DFT results

Q: What does GGA-PBEsol give for FePt2Ni5 in P4/mmm, tetragonal ((001) biaxial strain, ε = -1.5%)?
A: The net magnetic moment μ is 0.82 μB/atom.

Task: estimate the LDA result for MnFePdNi in P4mm, tetragonal.
Answer: net magnetic moment μ 1.82 μB/atom

Task: estimate the r2SCAN+rVV10 result for CoNi2Cu in Cmmm, orthorhombic.
Answer: net magnetic moment μ 0.77 μB/atom

Q: What does GGA-PBE give for CoNiAl2 in P4/mmm, tetragonal?
A: The net magnetic moment μ is 0.13 μB/atom.

Q: What does GGA-PBEsol give for NaTiNBr in R3m, rhombohedral ((0001) biaxial strain, ε = +3%)?
A: The net magnetic moment μ is 0.25 μB/atom.

Task: estimate the r²SCAN result for Fe2Co3Cu3 in P4mm, tetragonal.
Answer: net magnetic moment μ 1.41 μB/atom

Task: estimate the GGA-PBEsol result for CsVBr3 in P63/mmc (-3% biaxial strain in the (0001) plane).
Answer: net magnetic moment μ 0.60 μB/atom

Q: What does rev-vdW-DF2 give for MnPSe3 in R-3, rhombohedral (at 8 GPa)?
A: The net magnetic moment μ is 0.00 μB/atom.

Q: What does r²SCAN give for CdMnSe2 in Pm, monoclinic ((100) biaxial strain, ε = +3%)?
A: The net magnetic moment μ is 0.00 μB/atom.

Q: What does PBE+U give for BiCo3F12 in Im-3m, cubic?
A: The net magnetic moment μ is 0.25 μB/atom.

Q: What does GGA-PBEsol give for La3FeAl2O9 in P4/mmm, tetragonal (at 4 GPa) (remark: doubtful: the k-mesh, or the interpolation on it, may be too coarse)?
A: The net magnetic moment μ is 0.16 μB/atom.

Task: estimate the PBE+U result for Ba4V2O9 in P6_3/m, hexagonal.
Answer: net magnetic moment μ 0.00 μB/atom

Q: What does GGA-PBE give for La2MnCoSi2 in P-4m2, tetragonal ((001) biaxial strain, ε = -1%)?
A: The net magnetic moment μ is 0.20 μB/atom.

Q: What does GGA-PBEsol give for Ca2VGeO6 in P4/mmm, tetragonal?
A: The net magnetic moment μ is 0.08 μB/atom.

Task: estimate the GGA-PBE result for Y4V16B3C in P-6m2, hexagonal.
Answer: net magnetic moment μ 0.00 μB/atom

Q: What does LDA give for WReSe4 in P-6m2, hexagonal?
A: The net magnetic moment μ is 0.00 μB/atom.